{"compound": "Hf3CdB4", "space_group": "P3m1, No. 156", "method": "DFT-r2SCAN", "shear strain at the peak stress [%]": 4, "ideal shear strength of the (001) planes along a [GPa]": 2.6}
{"compound": "Ti3SiC2", "space_group": "P63/mmc", "method": "DFT-r2SCAN", "shear strain at the peak stress [%]": 12, "ideal shear strength of the (001) planes along a [GPa]": 14.7}